| Crystal | Case | Method | Remark | Coverage-induced change in adsorption energy from the clean surface (positive if weaker) [eV] |
|---|---|---|---|---|
| HCO adsorbed on Mo(110) precovered with 1.1 PhMe per nm² | surface cell area 1.75 nm² | RPBE//rev-vdW-DF2 | the same calculation in rev-vdW-DF2 missed its lab check on clean surfaces; the clean surface's cell may differ in width | 0.00 |
| Ni(CH₂CHCH₂)₂ adsorbed on (111)-oriented, Ni/Si-terminated NiSi after prior adsorption of 5.2 Cl atoms per nm² | surface cell area 1.16 nm² | r²SCAN+rVV10//rev-vdW-DF2 | the same calculation in rev-vdW-DF2 missed its lab check on clean surfaces; the layer rearranges into a higher form than its reference, and a lower one may exist; the search may have missed a lower arrangement of the layer; it binds differently on the clean surface | 1.61 |
| HI adsorbed on (110)-oriented, Al/Rh-terminated RhAl after prior adsorption of 4.9 I atoms per nm² | surface cell area 1.01 nm² | r²SCAN+rVV10//rev-vdW-DF2 | the same calculation in rev-vdW-DF2 missed its lab check on clean surfaces; an adsorbed state may be short-lived; it binds differently on the clean surface | 0.41 |
| SiH₃CH₃ adsorbate on Si-terminated NbSi₂(101̄2) bearing 6.5 Br atoms nm⁻² | surface cell area 1.53 nm² | r²SCAN+rVV10//rev-vdW-DF2 | the same calculation in rev-vdW-DF2 missed its lab check on clean surfaces; the surface itself rearranges; an adsorbed state may be short-lived; it binds differently on the clean surface | 0.62 |
| (CH₃)₃CNH₂* on cod-precovered Ru(0001) (1.3 cod/nm²) | 1.59 nm² cell, cod: 1,5-cyclooctadiene | rev-vdW-DF2 | this method missed its lab check on clean surfaces; the clean surface's cell may differ in width | 0.20 |
| HCOO on Rh(211) precovered with C5HF6O2 (hfac) at 1.7 per nm² | 1.78 nm² cell, hfac: hexafluoroacetylacetonate | r²SCAN+rVV10//rev-vdW-DF2 | the same calculation in rev-vdW-DF2 missed its lab check on clean surfaces; the layer has a lower arrangement that the search missed; the search may have missed a lower arrangement of the layer; the slab's lower magnetic state isn't used; the clean surface's cell may differ in width | 0.01 |
| Si₂H₆ adsorbed on silicon-terminated CoSi₂(111) with a precoverage of 2.7 cyclopentadienyl per nm² | surface cell area 1.49 nm² | optB88-vdW//rev-vdW-DF2 | the same calculation in rev-vdW-DF2 missed its lab check on clean surfaces; the search may have missed a lower arrangement of the layer; the clean surface's cell may differ in width | -0.06 |
| HI adsorbed on Ir(111) precovered with 2.5 Me-amd per nm² | 1.61 nm² cell, Me-amd: N,N'-dimethylacetamidinate | RPBE//rev-vdW-DF2 | the same calculation in rev-vdW-DF2 missed its lab check on clean surfaces; an adsorbed state may be short-lived; the clean surface's cell may differ in width; it binds differently on the clean surface | 0.10 |